Simulation summary

Na₃LiO₂ [No. 2]
functional: r²SCAN
density: 2.26 g/cm³
cohesive energy: 3.22 eV/atom

Tl₄PbTe₃ [No. 140], interstitial hydrogen atom
functional: r²SCAN+rVV10
remark: may include the filling of a band
binding energy of one added H atom: -1.31 eV

Tl8Al4Si2Te3S11 [P1]
functional: r²SCAN+rVV10
net magnetic moment: 0.00 μB/atom

TiV₄WAg₂ [No. 129], (001) surface plane, slab: large
functional: learned potential, on a structure that it relaxed and DFT didn't
adsorption energy of O by a learned potential, on a structure that it relaxed and DFT didn't: 0.35 eV

Mo6Ru3PtN2 [P-6m2]
functional: r²SCAN
volume: 13.2 Å³/atom

KLi2VSi4O12 [C2]
functional: r²SCAN
volume: 11.6 Å³/atom

NiMnFeNbO6 [R3]
functional: r²SCAN+rVV10
density: 5.62 g/cm³
energy above competing phases: 32 meV/atom
cohesive energy: 5.84 eV/atom

Ni₁₁Mn₃O₁₆ [No. 12]
functional: r²SCAN+U
theoretical least direct gap: 1.38 eV

KCuHfSe₃ [No. 62], (210) surface plane
functional: r²SCAN
surface energy: 0.42 J/m2

Li₃Sr₅Ag₂Te₅F₅ [No. 13]
functional: HSE
volume: 22.4 Å³/atom

Na₂TeO₃ [No. 14]
functional: HSE
theoretical least direct gap: 4.39 eV
theoretical band gap with spin-orbit coupling: 4.31 eV

Si₂TeO₇ [No. 163]
functional: r²SCAN+U
bulk modulus: 75 GPa

tetragonal Ba2YCu3O6 [P4/mmm]
functional: r²SCAN
shear modulus: 48 GPa
Young's modulus: 124 GPa

CsAgHg₂Si₂Te₆ [No. 2]
functional: r²SCAN+rVV10
density: 5.78 g/cm³
energy above competing phases: 35 meV/atom
cohesive energy: 2.80 eV/atom

Ca4Y6ZnGe6 [P-31m]
functional: r²SCAN
formation energy: -0.80 eV/atom

CuBi [Pmma]
functional: r²SCAN
density: 10.05 g/cm³
energy above competing phases: 85 meV/atom
cohesive energy: 3.00 eV/atom
states at Fermi level: 0.29 per eV per atom

CuBC₄N₄ [No. 215]
functional: r²SCAN+rVV10
formation energy: 0.22 eV/atom

Ruddlesden-Popper Ba2PbO4 [I4/mmm], (001) surface, slab: large
functional: the study of adsorption in HSE06 (starting from r²SCAN's structures)
adsorption energy of CO by HSE06: -0.67 eV

NdMo₆S₈ [No. 148]
functional: r²SCAN
density: 5.82 g/cm³
energy above competing phases: -48 meV/atom
states at Fermi level: 0.40 per eV per atom

ZrCu₂As₂ [No. 164], (0001) surface plane
functional: r²SCAN
surface energy: 0.53 J/m2

BaMoO₄ [No. 230]
functional: a learned potential, on slabs that it relaxed and DFT didn't
mean surface energy of the equilibrium shape, from slabs that a learned potential relaxed and DFT didn't: 0.56 J/m²
share of the equilibrium shape on its main form of face, from slabs that a learned potential relaxed and DFT didn't: 83 %
flatness of the equilibrium shape, from slabs that a learned potential relaxed and DFT didn't: 1
elongation of the equilibrium shape, from slabs that a learned potential relaxed and DFT didn't: 1
sphericity of the equilibrium shape, from slabs that a learned potential relaxed and DFT didn't: 0.93

TaNb₃Pt₄In₃Ga [No. 23]
functional: r²SCAN+rVV10
volume: 19.5 Å³/atom

ZnAlAsTe [No. 113]
functional: r²SCAN
density: 4.78 g/cm³
energy above competing phases: 45 meV/atom
cohesive energy: 3.10 eV/atom

Sr₈O₇ [No. 225], (100) surface plane
functional: r²SCAN
surface energy: 0.48 J/m2